{"formula": "Sn2BaIF5", "sg": "Pmma", "case": "holes", "xc": "HSE06+SOC", "Seebeck coefficient α for a doping density of 1e+18/cm³ at 600 K [uV/K]": 586, "Seebeck coefficient α for a doping density of 1e+19/cm³ at 600 K [uV/K]": 387, "Seebeck coefficient α for a doping density of 1e+20/cm³ at 600 K [uV/K]": 192, "Seebeck coefficient α for a doping density of 1e+21/cm³ at 600 K [uV/K]": 40}
{"formula": "Mg2GaPN4", "sg": "Pmn21", "case": "electrons", "xc": "r²SCAN+SOC", "Seebeck coefficient α for a doping density of 1e+18/cm³ at 300 K [uV/K]": -353, "Seebeck coefficient α for a doping density of 1e+19/cm³ at 300 K [uV/K]": -168, "Seebeck coefficient α for a doping density of 1e+20/cm³ at 300 K [uV/K]": -48}
{"formula": "HfZrS6", "sg": "Pm", "case": "electrons", "xc": "r²SCAN+SOC", "maximum S²σ/τ at 600 K for abs(S) ≥ 100 μV/K [×10¹⁰ W/(m K² s)]": 17}
{"formula": "In2ZnTe3Se", "sg": "P1", "xc": "r²SCAN and r²SCAN+rVV10", "refractive index for light polarized at θ = 50° from z and φ = −134° from x": 2.817, "refractive index for light polarized at θ = 43° from z and φ = 19° from x": 2.914, "refractive index for light polarized at θ = 76° from z and φ = 124° from x": 2.936}
{"formula": "In3AsSe3", "sg": "Pmn21", "xc": "r²SCAN+rVV10", "volume [Å³/atom]": 29.1}
{"formula": "GaAuO2", "sg": "R-3m", "case": "at 600 K", "xc": "r2SCAN", "upper cut-off frequency enclosing 50% of the integrated spectral thermal conductivity κ(ω) for 100 nm grains [1/cm]": 100, "upper cut-off frequency enclosing 90% of the integrated spectral thermal conductivity κ(ω) for 100 nm grains [1/cm]": 300}
{"formula": "SnBe2GeAs4", "sg": "I-4", "case": "at 300 K", "xc": "r2SCAN", "median free path of the heat carriers [nm]": 290, "thermal-conductivity-weighted median phonon group velocity [km s⁻¹]": 2.6, "median heat-carrier lifetime [ps]": 92}
{"formula": "RuAsP", "sg": "P2/m", "case": "at 300 K", "xc": "r2SCAN", "median free path of the heat carriers [nm]": 69, "thermal-conductivity-weighted median phonon group velocity [km s⁻¹]": 3.5, "median heat-carrier lifetime [ps]": 18}